Calculated properties

Formula, Symmetry, System, Method, Ionization potential [eV]
ordered Mg0.75Hg0.25S (100), "P-43m, No. 215", "outermost layer Hg (out of MgHg), subsurface 2 S, from the bulk band edges", HSE06 hybrid DFT, 6.87
BaSe3, P-421m, "(001) surface, ending in 2 Se over Se, from the bulk band edges", HSE06 hybrid DFT, 6.40
Ba3Zn6Si4TeO20, C2/m, "(010) surface, ending in Si2O4 over Zn2O2, from the bulk band edges", r2SCAN meta-GGA, 6.86
MgV4O10·4H2O, P-1, "(101) surface, ending in OH over H, from the bulk band edges", r2SCAN+U, 5.76
ordered Ge0.4375Si0.5625 (100), "Pm, No. 6", "outermost layer Ge3Si, subsurface GeSi3, from the bulk band edges", HSE06 hybrid DFT, 5.05
Tl3B3S10 (101), "P-1, No. 2", "outermost layer Tl, subsurface 2 Tl, from the bulk band edges", r2SCAN meta-GGA, 5.14
orthorhombic BaF2, Pnma, "(001) surface, ending in F over Ba, from the bulk band edges", r2SCAN meta-GGA, 6.97
Nb2O2F3 (001), "C2/c, No. 15", "outermost layer F, subsurface O, from the bulk band edges", r2SCAN meta-GGA, 4.22
Y3TaO7 (110), "Cmcm, No. 63", "outermost layer half a layer of O, subsurface 3 O, from the bulk band edges", r2SCAN meta-GGA, 7.01
ordered ZnSe0.2S0.8 (001), "I-4m2, No. 119", "outermost layer half a layer of Zn, subsurface S, Zn, S, Zn, S, Zn and S, from the bulk band edges", HSE06 hybrid DFT, 6.08
Cs2CrO4, Pnma, "(101) surface, ending in 2 O over Cs, from the bulk band edges", r2SCAN meta-GGA, 6.10
UO2(OH)2, Cmce, "(010) surface, ending in OH over O, from the bulk band edges", r2SCAN+rVV10, 6.94